Computed values

Crystal; Symmetry; experiment; Theory; Shear modulus [GPa]; E [GPa]
Ba₂Co(SeO₃)₃; P1̄; -; r2SCAN+U; 20; 51
orthorhombic strontium digermanide; -; -; r2SCAN meta-GGA; 22; 55
NaRu₂V₃O₁₂; P1̄; -; r2SCAN+U; 29; 77
FeIr4Al5; P4/mmm; -; r2SCAN meta-GGA; 147; 367
L11 NiCu; -; Cu0.5Ni0.5 (alloy, Fm-3m): Young's modulus 200 GPa (film, homogeneous annealed foil, (111) texture, in-plane, microtensile test); GGA-PBEsol; 85; 223
Rb2GeP2; Ibam; -; r2SCAN+rVV10; 10; 27
HfS2Br2; C2/m; -; r2SCAN+D4; 12; 30
CaGaN; P4/nmm; -; r2SCAN+rVV10; 59; 145
anti-K2NiF4-type Ca₄As₂O; -; -; r2SCAN+rVV10; 47; 113
V₃Mn₄Al; Im3̄m; -; r2SCAN+rVV10; 85; 201
Ti₃O₃N₂; Cmcm; -; r2SCAN+U; 92; 239
Sc₅Zr₃N₈; R3̄m; -; r2SCAN meta-GGA; 175; 420
LiGd₄CuO₈; Cmmm; -; r2SCAN meta-GGA; 64; 165
YScV₂O₈; I4̄m2; -; r2SCAN meta-GGA; 54; 145
tin selenohypodiphosphate; P2₁/c; -; r2SCAN+rVV10; 15; 37
SrMo₂O₄(PO₄)₂; P2₁/c; -; r2SCAN meta-GGA; 39; 97
TmPtGe₂; Immm; -; r2SCAN meta-GGA; 53; 140
YAl₂Ge₂; P3̄m1; -; r2SCAN meta-GGA; 40; 102
Cu₂HgSiS₄; I4̄2m; -; r2SCAN+rVV10; 30; 80
Y₅Cu₂Te₂; Cmce; -; r2SCAN+rVV10; 25; 67
Li₂SrZn₂Si₂; R3̄m; -; r2SCAN meta-GGA; 44; 101
zinc indate; P4₁22; -; r2SCAN meta-GGA; 50; 136
SrLaIr; P2₁/m; -; r2SCAN meta-GGA; 13; 35
cubic GaV₄Se₈; -; -; r2SCAN meta-GGA; 42; 105